DFT results

Formula  Space group  Functional  DOS at EF [per eV per atom]
indium  P6_3/mmc, No. 194  r2SCAN  0.39
Ba5Pd2Sb  I4/mcm, No. 140  r2SCAN  0.80
Ta6RhIr  Pm-3, No. 200  r2SCAN  0.33
Nb12P7  P-6, No. 174  r2SCAN  0.32
Y2Ni2Rh5Zn  P4/mbm  r2SCAN  0.76
YNi4B  P6/mmm, No. 191  r2SCAN  0.38
Sc2Mg3Cu4  P-3m1, No. 164  r2SCAN  0.56
ZrPdCuAl  P-6m2, No. 187  r2SCAN  0.61
NiRhIrPd  P4mm, No. 99  r2SCAN  1.01
Cu5IrCl12  C2/m  r²SCAN+U+rVV10  0.27
YFeAl5  P4/mmm, No. 123  r2SCAN  0.28
Ba2Au7Bi  P-4m2, No. 115  r2SCAN  0.29
CaPd4AuSn2  R-3m, No. 166  r2SCAN  0.35
Fr2NaMnAs2  Ibam  r²SCAN+rVV10  0.20
Ba3Ag4Al4  Cmcm  r2SCAN  0.37
Ce4N2Te2Se  C2/m, No. 12  r²SCAN+rVV10  0.82
TaNb12Pt3  Pmmm  r2SCAN  0.94
SrNiIn  Pnma  r2SCAN  0.61
Sc3IrPd2  P4/mmm  r2SCAN  0.52
Cu6AuZn5  Immm, No. 71  r2SCAN  0.26
CaNi2Al2  P4/nmm  r2SCAN  0.56
Ti6BN3  P21/m  r2SCAN  0.51
Cu4AgZn5  P4/mmm, No. 123  r2SCAN  0.25
Hf2ZnIn  P4/mmm, No. 123  r2SCAN  0.79